Compound; Symmetry; Case; Method; Calculated energy gap [eV]
Ag2FeSnS4; Fmm2; +1% biaxial strain in the (001) plane; HSEsol; 1.3